Calculated properties

With HSE06, we obtain for ThBi$_{2}$O$_{4}$Te (space group P4/mmm) (remark: with spin-orbit coupling) a ΔE vs. competing phases of 53 meV per atom.
Calculations on CoScSi (space group P4/nmm) with r2SCAN yield a ΔE vs. competing phases of 40 meV per atom and a DOS(E$_{F}$) of 0.52 per eV per atom.
With r2SCAN+rVV10, we obtain for Al$_{2}$Ga$_{2}$Ge$_{4}$TeSe$_{3}$ (space group R3m) a ΔE vs. competing phases of 36 meV per atom and a cohesive energy E$_{c}$ of 3.82 eV atom⁻¹.
With r2SCAN, we obtain for SnMg$_{3}$Li$_{2}$P$_{4}$ (space group I$\bar{4}$2m) a ΔE vs. competing phases of 24 meV per atom.
Calculations on HfSrN$_{2}$ (space group P4/nmm) with r2SCAN yield a ΔE vs. competing phases of -93 meV per atom.
Calculations on Ga$_{15}$CuAs$_{15}$I (space group Cm) with r2SCANh yield a ΔE vs. competing phases of 46 meV per atom.
With r2SCAN, we obtain for V3Pd22In7 (space group Fmmm) a ΔE vs. competing phases of 32 meV per atom and a DOS(E$_{F}$) of 0.43 per eV per atom.
Calculations on V2O5·3H2O (space group P1) with r2SCAN+rVV10 yield a ΔE vs. competing phases of 40 meV per atom.
Calculations on NaAg3Ge4Si3S12 (space group R3c) with r2SCAN+rVV10 yield a ΔE vs. competing phases of 17 meV per atom.
With r2SCAN+U, we obtain for MoV$_{2}$TiO$_{10}$ (space group P2$_{1}$) a ΔE vs. competing phases of 8 meV per atom.
Calculations on Ti$_{8}$Mn$_{6}$O$_{25}$ (space group Pm$\bar{3}$m) with r2SCAN+rVV10 yield a ΔE vs. competing phases of 153 meV per atom.
Calculations on IrIn31Sb32 (space group Cm) with r2SCAN+rVV10 yield a ΔE vs. competing phases of 57 meV per atom, a cohesive energy E$_{c}$ of 2.95 eV atom⁻¹ and a DOS(E$_{F}$) of 0.05 per eV per atom.
Calculations on Ti$_{2}$Mn$_{2}$Sr$_{3}$BaO$_{12}$ (space group Pmmm) with r2SCAN yield a ΔE vs. competing phases of 32 meV per atom.
Calculations on In$_{3}$Ta$_{9}$N$_{4}$ (space group P6$_{3}$/mcm) with r2SCAN yield a ΔE vs. competing phases of 41 meV per atom.
With r2SCAN, we obtain for Al$_{4}$Pt$_{2}$Ir$_{4}$NbTa$_{5}$Sb$_{2}$ (space group C222) a ΔE vs. competing phases of 28 meV per atom.
Calculations on Ga$_{3}$Y$_{15}$TeS$_{11}$ (space group P1) with r2SCAN yield a ΔE vs. competing phases of 28 meV per atom and a cohesive energy E$_{c}$ of 5.43 eV atom⁻¹.